Simulation summary

r2SCAN gives Pd2RhSr6 (P21/c) a mean Bader basin volume V_Bader of Sr of 28.5 Å^3, a mean Bader basin volume V_Bader of Rh of 44.5 Å^3 and a mean Bader basin volume V_Bader of Pd of 51.2 Å^3.

r2SCAN gives InYSr2S5 (Cmc21) a mean Bader basin volume V_Bader of Sr of 18.9 Å^3, a mean Bader basin volume V_Bader of Y of 14.5 Å^3, a mean Bader basin volume V_Bader of In of 17.1 Å^3 and a mean Bader basin volume V_Bader of S of 30.2 Å^3.

r2SCAN gives Al9Ni3Mg (C2/m) a mean Bader basin volume V_Bader of Mg of 6.3 Å^3, a mean Bader basin volume V_Bader of Ni of 22.5 Å^3 and a mean Bader basin volume V_Bader of Al of 12.8 Å^3.

r2SCAN+rVV10 predicts that lithium tellurite (Li2TeO3) (P-1) has a mean Bader basin volume V_Bader of Li of 3.0 Å^3, a mean Bader basin volume V_Bader of Te of 20.2 Å^3 and a mean Bader basin volume V_Bader of O of 17.6 Å^3.

r2SCAN predicts that IrRh2La6N (R3) has a mean Bader basin volume V_Bader of La of 26.8 Å^3, a mean Bader basin volume V_Bader of Rh of 33.3 Å^3, a mean Bader basin volume V_Bader of Ir of 33.4 Å^3 and a mean Bader basin volume V_Bader of N of 17.2 Å^3.

r2SCAN+U predicts that BaCr3B4O12 (R32) has a mean Bader basin volume V_Bader of Ba of 20.5 Å^3, a mean Bader basin volume V_Bader of Cr of 7.6 Å^3, a mean Bader basin volume V_Bader of B of 1.5 Å^3 and a mean Bader basin volume V_Bader of O of 12.9 Å^3.

r2SCAN predicts that Ga5Ir2Sr (Immm) has a mean Bader basin volume V_Bader of Sr of 19.0 Å^3, a mean Bader basin volume V_Bader of Ir of 24.5 Å^3 and a mean Bader basin volume V_Bader of Ga of 16.5 Å^3.

r2SCAN predicts that SnPd2Mg8 (Imm2) has a mean Bader basin volume V_Bader of Mg of 8.1 Å^3, a mean Bader basin volume V_Bader of Pd of 51.9 Å^3 and a mean Bader basin volume V_Bader of Sn of 52.3 Å^3.

r2SCAN+rVV10 gives UAgTl2S4 (P2/m) a mean Bader basin volume V_Bader of Tl of 28.0 Å^3, a mean Bader basin volume V_Bader of Ag of 18.5 Å^3, a mean Bader basin volume V_Bader of U of 18.6 Å^3 and a mean Bader basin volume V_Bader of S of 25.3 Å^3.

r2SCAN predicts that V4As2N (Pbam) has a mean Bader basin volume V_Bader of V of 10.3 Å^3, a mean Bader basin volume V_Bader of As of 19.6 Å^3 and a mean Bader basin volume V_Bader of N of 10.4 Å^3.

r2SCAN+rVV10 gives Ba6As2PO (P21/c) a mean Bader basin volume V_Bader of Ba of 31.8 Å^3, a mean Bader basin volume V_Bader of As of 47.0 Å^3, a mean Bader basin volume V_Bader of P of 39.3 Å^3 and a mean Bader basin volume V_Bader of O of 18.2 Å^3.

r2SCAN gives SnCo3Zr2 (P63/mmc) a mean Bader basin volume V_Bader of Zr of 14.9 Å^3, a mean Bader basin volume V_Bader of Co of 15.2 Å^3 and a mean Bader basin volume V_Bader of Sn of 21.0 Å^3.

r2SCAN+rVV10 predicts that C5H11Cl2O3V (P-1) has a mean Bader basin volume V_Bader of V of 7.3 Å^3, a mean Bader basin volume V_Bader of H of 6.2 Å^3, a mean Bader basin volume V_Bader of C of 8.2 Å^3, a mean Bader basin volume V_Bader of O of 13.8 Å^3 and a mean Bader basin volume V_Bader of Cl of 28.5 Å^3.

r2SCAN predicts that Co5Y2B4 (Fmmm) has a mean Bader basin volume V_Bader of Y of 13.6 Å^3, a mean Bader basin volume V_Bader of Co of 11.8 Å^3 and a mean Bader basin volume V_Bader of B of 9.2 Å^3.

r2SCAN predicts that PaRhTlS3 (Cmcm) has a mean Bader basin volume V_Bader of Tl of 28.6 Å^3, a mean Bader basin volume V_Bader of Rh of 18.0 Å^3, a mean Bader basin volume V_Bader of Pa of 18.4 Å^3 and a mean Bader basin volume V_Bader of S of 24.7 Å^3.

r2SCAN predicts that BiAu2Pd9 (P4/mmm) has a mean Bader basin volume V_Bader of Pd of 15.5 Å^3, a mean Bader basin volume V_Bader of Au of 17.4 Å^3 and a mean Bader basin volume V_Bader of Bi of 18.0 Å^3.

r2SCAN gives Pd2NbTaB2 (Amm2) a mean Bader basin volume V_Bader of Ta of 12.2 Å^3, a mean Bader basin volume V_Bader of Nb of 12.1 Å^3, a mean Bader basin volume V_Bader of Pd of 16.4 Å^3 and a mean Bader basin volume V_Bader of B of 8.8 Å^3.

r2SCAN gives Ga5Sc4Si2 (P2/m) a mean Bader basin volume V_Bader of Sc of 11.9 Å^3, a mean Bader basin volume V_Bader of Ga of 22.1 Å^3 and a mean Bader basin volume V_Bader of Si of 21.1 Å^3.

r2SCAN gives YPd2Ga (P63/mmc) a mean Bader basin volume V_Bader of Y of 15.0 Å^3, a mean Bader basin volume V_Bader of Pd of 21.4 Å^3 and a mean Bader basin volume V_Bader of Ga of 16.5 Å^3.

r2SCAN+rVV10 gives TaCl4F (I-4) a mean Bader basin volume V_Bader of Ta of 10.3 Å^3, a mean Bader basin volume V_Bader of Cl of 31.8 Å^3 and a mean Bader basin volume V_Bader of F of 13.0 Å^3.

r2SCAN gives Mg5InSn4 (P4/mmm) a mean Bader basin volume V_Bader of Mg of 7.9 Å^3, a mean Bader basin volume V_Bader of In of 37.8 Å^3 and a mean Bader basin volume V_Bader of Sn of 39.6 Å^3.

r2SCAN+U predicts that nickel aluminum oxide (NiAl2O4) (Imma) has a mean Bader basin volume V_Bader of Ni of 8.0 Å^3, a mean Bader basin volume V_Bader of Al of 3.5 Å^3 and a mean Bader basin volume V_Bader of O of 12.5 Å^3.

r2SCAN gives AlCuNi6 (P4/mmm) a mean Bader basin volume V_Bader of Ni of 11.9 Å^3, a mean Bader basin volume V_Bader of Cu of 10.5 Å^3 and a mean Bader basin volume V_Bader of Al of 4.8 Å^3.

r2SCAN gives Ga4Rh2RuCa (R-3m) a mean Bader basin volume V_Bader of Ca of 14.6 Å^3, a mean Bader basin volume V_Bader of Ru of 16.1 Å^3, a mean Bader basin volume V_Bader of Rh of 21.1 Å^3 and a mean Bader basin volume V_Bader of Ga of 15.4 Å^3.